zinc-blende AlP, (001) in-plane biaxial strain of +1.2% | PBEsol on HSE06 bands with spin–orbit coupling | orientation-averaged electron mobility at 300 K: 613.7 cm²/(V s) | electron mobility at 300 K averaged over directions in the strained plane: 772.4 cm²/(V s) | μe,⊥(300 K) along the strain-plane normal: 296.2 cm²/(V s) | Tr(μh)/3 at T = 300 K: 172.3 cm²/(V s) | mean in-plane hole mobility at 300 K (plane of strain): 157.9 cm²/(V s) | hole mobility μ⊥ at 300 K (perpendicular to the strain plane): 201.2 cm²/(V s) [lab value: unstrained AlP (zincblende, F-43m): electron mobility 80 cm²/(V s) (300 K, intrinsic)]